compound, space group, theory, result
rhombohedral AsCaClZn, R-3m, PET-OMAD-S+D3(BJ) (machine-learned potential), stiffness matrix element C44 21.93 GPa; ν_VRH 0.252
Na4RaP2, R-3m, PET-MAD-S 1.6+D3(BJ) (machine-learned potential), stiffness matrix element C44 18.08 GPa; ν_VRH 0.221; longitudinal sound velocity v_l (polycrystalline) 4.229 km/s; polycrystalline transverse sound velocity 2.531 km/s; elastic-constant Debye temperature T_D 282.8 K
tetragonal strontium copper indium germanide SrCuIn2Ge, I4mm, SevenNet-l3i5 (machine-learned potential), stiffness matrix element C44 10.00 GPa; ν_VRH 0.376; longitudinal sound velocity v_l (polycrystalline) 3.175 km/s; polycrystalline transverse sound velocity 1.415 km/s; elastic-constant Debye temperature T_D 166.1 K
Sc2GaAl2N5, R-3m, PET-MAD-S 1.6 (machine-learned potential), stiffness matrix element C44 149.4 GPa; ν_VRH 0.213; longitudinal sound velocity v_l (polycrystalline) 9.620 km/s; polycrystalline transverse sound velocity 5.811 km/s; elastic-constant Debye temperature T_D 898.2 K
AgZrSe2, P-3m1, PET-MAD-S 1.6 (machine-learned potential), stiffness matrix element C44 20.43 GPa; ν_VRH 0.368; longitudinal sound velocity v_l (polycrystalline) 3.889 km/s; polycrystalline transverse sound velocity 1.777 km/s; elastic-constant Debye temperature T_D 214.2 K
epsilon-zirconium dihydride, I4/mmm, PET-OMAD-S (machine-learned potential), stiffness matrix element C44 22.42 GPa; ν_VRH 0.418; longitudinal sound velocity v_l (polycrystalline) 5.213 km/s; polycrystalline transverse sound velocity 1.956 km/s; elastic-constant Debye temperature T_D 318.5 K
rhombohedral Ni2Co3 intermetallic, R-3m, MACE-MPA-0 (machine-learned potential), stiffness matrix element C44 94.80 GPa; ν_VRH 0.281; longitudinal sound velocity v_l (polycrystalline) 6.282 km/s; polycrystalline transverse sound velocity 3.465 km/s; elastic-constant Debye temperature T_D 517.7 K
In4P2AsSb, P-42m, PBEsol, stiffness matrix element C44 33.60 GPa; ν_VRH 0.300; empirical Vickers hardness estimate 3.888 GPa; longitudinal sound velocity v_l (polycrystalline) 4.140 km/s; polycrystalline transverse sound velocity 2.211 km/s; elastic-constant Debye temperature T_D 241.3 K
BeSnSb2, I-42d, PET-OMAD-S (machine-learned potential), stiffness matrix element C44 33.19 GPa; ν_VRH 0.283; longitudinal sound velocity v_l (polycrystalline) 3.876 km/s; polycrystalline transverse sound velocity 2.134 km/s; elastic-constant Debye temperature T_D 234.7 K
rhombohedral ordered In0.5Ga0.5Se, R-3m, PET-OMAD-S (machine-learned potential), stiffness matrix element C44 22.60 GPa; ν_VRH 0.321; longitudinal sound velocity v_l (polycrystalline) 3.532 km/s; polycrystalline transverse sound velocity 1.815 km/s; elastic-constant Debye temperature T_D 214.3 K
Ag2ZnSnTe4, I-4, SOGGA, stiffness matrix element C44 21.90 GPa; ν_VRH 0.353; longitudinal sound velocity v_l (polycrystalline) 3.369 km/s; polycrystalline transverse sound velocity 1.607 km/s; elastic-constant Debye temperature T_D 171.8 K
trigonal HgS2TeZn2, P3m1, Stillinger-Weber (force field), stiffness matrix element C44 21.83 GPa; ν_VRH 0.360; longitudinal sound velocity v_l (polycrystalline) 4.620 km/s; polycrystalline transverse sound velocity 2.160 km/s; elastic-constant Debye temperature T_D 250.6 K